Calculated properties

The K_Ga defect in ordered Ga0.875Al0.125As (space group #216) (ordered-alloy host, defect on the 24g position with 4 As neighbours (mean distance 2.46 Å), pure elements as chemical-potential references, Δμ = 0) was studied in r2SCAN with HSE06 band edges (remark: not converged with the cell's size; not checked against measurements), where its formation energy with Fermi level in mid gap equals 3.23 eV and its most stable charge with Fermi level in mid gap equals -1 e.
Within LC-ωPBE-D3(BJ)/SMD//B3LYP-D4, the reaction Si(C(CH3)3)(OH)2-OSiH3 + HF + H3O⁺ in water that cleaves the Si-O bond (cluster model of low-k film or silane monolayer) (associative mechanism, 3 additional explicit waters, preformed etchant complex at 1 mol/L) (remark: this method missed its lab check) is found to have a Gibbs energy of the reactant complex relative to the separated reactants (25 °C) of 24.6 kJ/mol, a Gibbs energy of the first transition state relative to the separated reactants (Si-F forms and 3 H transfers, 25 °C) of 80.3 kJ/mol, a Gibbs energy of the first intermediate relative to the separated reactants (adduct, 25 °C) of 43.8 kJ/mol, a Gibbs energy of the second transition state relative to the separated reactants (H transfer, 25 °C) of 72.3 kJ/mol, a Gibbs energy of the second intermediate relative to the separated reactants (adduct, 25 °C) of 65.0 kJ/mol and a Gibbs energy of the third intermediate relative to the separated reactants (adduct, 25 °C) of 58.1 kJ/mol.
An O atom (neighbours In at 2.09 Å (which has 5 O), Zn at 2.15 Å (4 O), Zn at 2.16 Å (5 O), In at 2.26 Å (6 O)) in amorphous In-Ga-Zn-O (In:Ga:Zn = 5:1:6) (non-defective cell, melt-quench realization 5) was studied in HSE06 ΔSCF on r2SCAN geometries (remark: not checked against measurements; a learned potential made the glass), where its core-level O 1s binding-energy shift (relative to its element's mean in the defect-free film) equals 0.06 eV.
A Zn atom (bonded to 4 O; 2.82 Å from the defect) at an O vacancy holding one H (charge -1; as H on metal; the missing O was bonded to 4 In; nearest metals In at 2.0 Å, In at 2.0 Å, In at 2.5 Å, In at 2.5 Å and Zn at 3.4 Å) in amorphous In-Ga-Zn-O (In:Ga:Zn = 10:1:1) was studied in r2SCAN meta-GGA (remark: not checked against measurements; a learned potential made the glass; it may ionize in a larger cell; metals trap two of the electrons, and in HSE06 such forms are almost never as stable as charge +1; without the cell's charged background, about 0.2 eV higher per unit of positive charge; with the core hole its sign may differ), where its initial-state Zn 1s binding-energy shift (relative to its element's mean in the defect-free film) equals -0.43 eV and its initial-state Zn 1s binding-energy shift (relative to the same atom without the defect) equals -0.16 eV.
A surface O atom (bonded to 2 Al, and to Si of the adsorbate; level with the adsorbate-free surface's top heavy atom; one of 2 alike) beside the adsorbed product of the step O-H* + O-SiH3* → (O)2SiH2* + H2 (earlier: SiH3(NiPr2) binds at O-H and loses NiPr2 as HNiPr2) on hydroxylated α-Al2O3(0001) surface with 15.3 bridging OH groups per nm² (adsorption density 0.73 nm⁻²) was studied in r2SCAN+rVV10 (remark: the product may have lower forms), where its shortest bond length O-Al equals 1.83 Å, its longest bond length O-Al equals 2.00 Å and its bond length O-Si (to the adsorbate) equals 1.63 Å.
Within CCSD(T)//ωB97X-D3(BJ), the reaction Mg(OAc)2(g) + e⁻ → Mg(OAc)(g) + OAc⁻(g) (remark: not checked against measurements) is found to have a thermochemical threshold energy at 0 K of 2.44 eV.
a bilayer of GaSe-type Ga2SSe (S-Ga-Ga-Se from the bottom) on SnS2 in AbC AbbA stacking (sites lettered from the bottom, anions in capitals, strained to a common lattice) was studied in rev-vdW-DF2 with spin-orbit coupling (remark: not checked against measurements), where its valence band maximum relative to the vacuum above (at 0.21 of the way from Γ to K) equals -5.955 eV, its share of the valence band maximum on layer 1 from the bottom equals 12 %, its share of the valence band maximum on layer 2 from the bottom equals 88 %, its conduction band minimum relative to the vacuum above (at M) equals -5.141 eV, its share of the conduction band minimum on layer 1 from the bottom equals 96 % and its share of the conduction band minimum on layer 2 from the bottom equals 4 %.
Within r2SCAN ΔSCF on r2SCAN+rVV10 geometries, an O atom (in C4H13HfN2O; bonded to H and Hf, and to Zr of the surface) of the adsorbed product of the step O-Hf(NMe2)3* + H2O → O-Hf(NMe2)2(OH)* + HNMe2 (earlier: Hf(NMe2)4 binds at O-H and loses NMe2 as HNMe2) on monoclinic ZrO2(-111) hydroxylated to 4.5 bridged OH groups/nm² (adsorption density 0.75 nm⁻²) (remark: its lab check passed, but had no case like this; the product may have lower forms) is found to have a core-level O 1s binding energy (from the vacuum level of the adsorbate-free surface, calibrated to one measured line) of 536.85 eV, a core-level O 1s binding-energy shift (relative to the substrate's own line) of 2.18 eV, an initial-state part of the O 1s shift (relative to the substrate's own line) of 1.01 eV and a final-state (screening) part of the O 1s shift (relative to the substrate's own line) of 1.17 eV.
The band of the bend of OH bonded to two Hf (the lower in wavenumber of 2 such; one mode per cell) at the reacting site before the step OH* + MeSO3H → O3SMe* + H2O on HfO2(-111) (monoclinic, hydroxylated, terminal OH 2.3/nm², bridging OH 2.3/nm²) (in-plane cell area of 1.3 nm²) was studied in rev-vdW-DF2 (remark: not checked against measurements), where its infrared intensity (per cell, field normal to the surface) equals 29 km/mol.
the F-43m phase of GaP with S-for-P substitution at 6.25% of the P positions (doping level 1.5×10²¹ cm⁻³) (neutral dopants arranged periodically, fixed undoped r2SCAN cell, without spin-orbit interaction) was studied in TASK on r2SCAN geometries (remark: not checked against measurements), where its shift of the valence band edge on doping (aligned at the host's cores) equals -0.143 eV, its spectral weight kept by the valence band edge equals 96 %, its share of the valence band edge on S equals 2.6 %, its shift of the conduction band edge on doping (aligned at the host's cores) equals -0.124 eV, its spectral weight kept by the conduction band edge equals 88 % and its share of the conduction band edge on S equals 5.3 %.
A nearest-neighbor Mg_Si–Si_N pair in beta-Si3N4 (N site with Si coordination number 3 and average bond distance 1.74 Å, supercell moment 1 μB for charge +2, 0 μB for charge +1, metastable atomic arrangement for charge +1) was studied in HSE06 hybrid DFT (remark: it has rearranged away from the named sites; a lower electronic state was found; such energies were too low in their lab check), where its vertical emission energy if radiative (electron capture at charge +2) equals 1.72 eV, its vertical photoionization energy (electron release from charge +1) equals 3.59 eV, its vertical emission energy if radiative (hole capture at charge +1) equals 2.18 eV and its vertical photoionization energy (hole release from charge +2) equals 4.05 eV.
A nearest-neighbor F_O–Sc_Mg pair in MgO (charge +1, spin 1/2, about C2v symmetry, nucleus: O with 5 Mg at 2.04 to 2.12 Å and 1 Sc at 2.16 Å, 2.16 Å from the atom with the most spin) was studied in HSE06 hybrid DFT, where its principal ¹⁷O hyperfine value (smallest in size) equals 5.67 MHz, its principal ¹⁷O hyperfine value (middle in size) equals 5.93 MHz, its principal ¹⁷O hyperfine value (largest in size) equals -7.80 MHz and its core-polarization part of the isotropic ¹⁷O hyperfine coupling equals 2.28 MHz.
A nearest-neighbor Y_Al–N_i pair in AlN (charge +1, spin 1, about C1 symmetry, nucleus: N with 4 Al at 1.84 to 1.91 Å, 2.89 Å from the atom with the most spin) was studied in HSE06 hybrid DFT, where its isotropic ¹⁴N hyperfine coupling a equals 2.60 MHz, its axial ¹⁴N hyperfine coupling b (A∥ = a + 2b) equals 0.86 MHz, its quadrupole coupling eQVzz/h of ¹⁴N equals 0.39 MHz, its field-gradient asymmetry η equals 0.68, its net spin on the atom (in its Voronoi cell) equals 0.028 electrons and its net s spin on the atom (in its PAW sphere) equals 0.002 electrons.
The band of the O-H stretch of hydrogen-bonded OH bonded to Si (one mode per cell) at the reacting site after the step O-HfCl3* + H2O2 → O-HfCl2(OOH)* + HCl (earlier: HfCl4 binds at O-H and loses Cl as HCl) on (101) surface of α-cristobalite SiO2 with 4.9 Q³ silanols/nm² (in-plane cell area of 1.6 nm²) was studied in r2SCAN+rVV10 (remark: such values missed their lab check in r2SCAN+rVV10; the product may have lower forms), where its harmonic wavenumber equals 3552 cm-1 and its harmonic wavenumber with D in place of H equals 2588 cm-1.
The reaction Sc* + Hacac(g) → Sc(acac)* + H* (on O) at a top Sc atom (originally bonded to 5 O) on Sc2O3 (bixbyite), (111) surface, no adsorbates (surface area of 1.67 nm² per cell) was studied in rev-vdW-DF2//r2SCAN+rVV10 (remark: not checked against measurements; a state may be metastable), where its reaction energy of the ligand's uptake equals -2.20 eV.
A loss peak (mostly the symmetric C-H stretch of CH3 bonded to O) in the infrared difference spectrum (after less before, reacting groups only, field normal to the surface, 20 cm-1 line width) of the step OMe* → H2C=O* + H* (earlier: OMe is adsorbed alone) on uncovered (0001) face of ruthenium (in-plane cell area of 1.0 nm²) was studied in r2SCAN+rVV10 (remark: not checked against measurements; the product may have lower forms), where its infrared intensity lost (per cell, as that of one line of the same height) equals 22 km/mol.